Within a mean-field microkinetic model on RPBE//rev-vdW-DF2 (worse than guessing on published processes), thermal ALD of CoSi2 on Si-terminated CoSi2(111) from Co(EtCp)2, then Si3H8 (doses: 10 Pa for 2 s then 100 Pa for 10 s, with 5 s purges) (remark: this model missed its lab check; growth from the precursor alone may be false; the model has no sink for the precursor's carbon, so any that stays limits growth; no growth of CoSi2; that may be false, as this functional puts deposition too far uphill; not yet steady) is found to have a net per-cycle Co growth at 400 °C of 0.00 atoms/nm² and a net per-cycle Si growth at 400 °C of 0.020 atoms/nm². Within a mean-field microkinetic model on r²SCAN+rVV10//rev-vdW-DF2 (worse than guessing on published processes), the CoSi film grown by thermal ALD from sequential Co(CH2CHCH2)(CO)3 and SiH3CH3 exposures, in that order, on Co/Si-terminated CoSi(100) (doses: 10 Pa for 2 s then 100 Pa for 10 s, with 5 s purges) (remark: this model missed its lab check; growth from the precursor alone may be false; the model has no sink for the precursor's carbon, so any that stays limits growth; the slab's lower magnetic state isn't used; no growth of CoSi, with solid SiC favoured; that may be false, as this functional puts deposition too far uphill; a gap in growth may be false, as a full layer can jam in the model) is found to have a net per-cycle Co growth at 300 °C of 0.023 atoms/nm² and a net per-cycle Si growth at 300 °C of 0.046 atoms/nm². thermal ALD of Co on Co(0001) from CoCl2, then H2O (doses: 10 Pa for 2 s then 100 Pa for 10 s, with 5 s purges) was studied in a mean-field microkinetic model on rev-vdW-DF2 (worse than guessing on published processes) (remark: this model missed its lab check; growth may be false or begin too cold, as the functionals may put it too far downhill; may miss an oxide, with no Hubbard U; no growth of Co, with solid Co3O4 favoured; that may be false, as this functional puts deposition too far uphill; not yet steady), where its net per-cycle Co growth at 300 °C equals 0.00 atoms/nm².